Calculated properties

According to r2SCAN meta-GGA, TlCaO2Cl (P21/m) has a calculated electronic band gap of 2.27 eV.
According to r2SCAN meta-GGA, Mg14SiZn (Amm2, #38) has a volume per atom of 21.2 Å^3/atom.